Task: estimate the hybrid DFT (HSE06) result for a Ge vacancy near the interface of SiO2 on Si0.75Ge0.25(110) strained to Si (2.9 Å into the Si0.75Ge0.25 from interface 1, at a site bonded to 1 Ge + 3 Si) (remark: one site in one model; one charge is only metastable; a nearby site is lower; a lower state of another sort isn't counted; not converged with the cell's size; this method missed its lab check).
Answer: (+1/0) charge transition level above the VBM of Si0.75Ge0.25 -0.24 eV, Ec − E(+1/0), Si0.75Ge0.25 1.14 eV, (+1/0) charge transition level above the VBM of amorphous SiO2 3.57 eV and Ec − E(+1/0), amorphous SiO2 3.90 eV